DFT results

Crystal	Symmetry	System	Functional	Theoretical energy gap [eV]	experimental value
Cs2AgBi	Cmcm	-	HSE06 hybrid DFT	1.46	-
orthorhombic BeN2Si	-	-	HSE06 hybrid DFT	6.49	-
NbO5V	Pnma, no. 62	-	r2SCAN meta-GGA	2.34	-
Cu3GaMn6	P4/nmm, no. 129	-	r2SCAN meta-GGA	0.00	-
B3O6Y	I-42d, no. 122	-	HSE06 hybrid DFT	7.37	-
TlGaO3	P63/mmc	-	r²SCANh	1.64	-
CrB-type BNb	-	non-spin-polarized	r2SCAN meta-GGA	0.00	BNb (B_f, Cmcm): band gap 0 eV (a metal, no gap)
Ca2O6TaV	P2_1/c, no. 14	-	r2SCAN meta-GGA	0.73	-
AuGeNbO5	P3, no. 143	-	r2SCAN meta-GGA	0.80	-
Cu2O6SeTi	C2/m, no. 12	-	r²SCAN+rVV10	1.30	-
Li2FeO3	C2/m	-	HSE06 hybrid DFT	2.60	-
Ba2Ca2OSb2	I4/mmm, no. 139	-	HSE06 hybrid DFT	0.99	-
TiIr2O5	Cc	-	HSEsol	2.04	-
Ag3Bi2CsRb2	R-3m, no. 166	-	HSE06 hybrid DFT	1.55	-
MoO7Si2	C2, no. 5	-	HSE06 hybrid DFT	5.40	-
MnO4Pt	I4_1md, no. 109	-	r2SCAN meta-GGA	0.28	-